Simulation summary

1. cadmoselite (CdSe), shear strain of +3.38% between the [1-100] and [0001] directions: DFT-r2SCAN E_strain 1.323 meV atom⁻¹, shear stress σ_s 0.434 GPa
2. Al2Tl2SSe3 in P3m1, No. 156, -3% equibiaxial strain in (0001): optPBE-vdW E_strain 15.87 meV atom⁻¹, ⟨σ_∥⟩ (tension positive) -3.700 GPa
3. zinc blende BeS in F-43m, No. 216, -0.75% equibiaxial strain in (110): DFT-r2SCAN E_strain 1.214 meV atom⁻¹, ⟨σ_∥⟩ (tension positive) -1.714 GPa
4. ordered Ga0.5Al0.5P in P-4m2, No. 115, under biaxial strain of -2.4% in the (110) plane, other dimensions fixed: DFT-PBEsol E_strain 15.31 meV atom⁻¹, ⟨σ_∥⟩ (tension positive) -5.171 GPa
5. Ca3SeC3 in P-6m2, No. 187, under biaxial strain of +2% in the (0001) plane, other dimensions fixed: PET-MAD-S 1.6+D3(BJ) (machine-learned potential) E_strain 7.764 meV atom⁻¹, ⟨σ_∥⟩ (tension positive) 3.229 GPa
6. Lu2Ti2O7 in C2/m, +3% uniaxial strain along [001]: optB88-vdW E_strain 4.655 meV atom⁻¹, longitudinal stress in uniaxial tension (+) or compression (−) 3.651 GPa
7. Be4Si3CN8 in C2, No. 5, -2.4% [001] uniaxial strain: DFT-r2SCAN E_strain 7.771 meV atom⁻¹, longitudinal stress in uniaxial tension (+) or compression (−) -13.07 GPa
8. orthorhombic LaGaO3 in Pnma, +2.4% shear strain between [100] and [010]: PET-MAD-S 1.6 (machine-learned potential) E_strain 1.895 meV atom⁻¹, shear stress σ_s 2.080 GPa
9. ZnO in P6_3mc, No. 186, +0.5% equibiaxial strain in (11-20): DFT-r2SCAN E_strain 0.358 meV atom⁻¹, ⟨σ_∥⟩ (tension positive) 0.978 GPa
10. open-framework Si (Si24) in Cmcm, No. 63, +1% equibiaxial strain in (010): SCAN+rVV10 E_strain 2.413 meV atom⁻¹, ⟨σ_∥⟩ (tension positive) 1.837 GPa
11. CaWO4 in I4_1/a, No. 88, +1.5% [001] uniaxial strain: SevenNet-l3i5 (machine-learned potential) E_strain 0.796 meV atom⁻¹, longitudinal stress in uniaxial tension (+) or compression (−) 1.233 GPa
12. BaNiO3 in P6_3mc, No. 186, -1.5% [11-20] uniaxial strain: DFT-r2SCAN (remark: doubtful) E_strain 1.402 meV atom⁻¹, longitudinal stress in uniaxial tension (+) or compression (−) -2.300 GPa
13. gamma-TeO2 in P2_12_12_1, No. 19, uniaxial strain ∥ [100]: -3.6%, transverse dimensions constant: DFT-PBEsol E_strain 3.193 meV atom⁻¹, longitudinal stress in uniaxial tension (+) or compression (−) -1.900 GPa
14. Ruddlesden-Popper Ba2ZrO4, +2% [100] uniaxial strain: PET-MAD-S 1.6 (machine-learned potential) E_strain 3.828 meV atom⁻¹, longitudinal stress in uniaxial tension (+) or compression (−) 3.570 GPa
15. InN, +3% [1-100] uniaxial strain: PET-OMat-S (machine-learned potential) E_strain 6.700 meV atom⁻¹, longitudinal stress in uniaxial tension (+) or compression (−) 4.547 GPa
16. 2H-SiC in P6_3mc, No. 186, under biaxial strain of +1.5% in the (11-20) plane, other dimensions fixed: DFT-PBEsol E_strain 7.432 meV atom⁻¹, ⟨σ_∥⟩ (tension positive) 8.253 GPa